First-principles data

ordered GeSe0.75S0.25 [P-1], Li in an interstitial position, atomically ordered alloy | r²SCAN+rVV10 | distance from the Li atom to its nearest neighbour, S (charge +1): 2.34 Å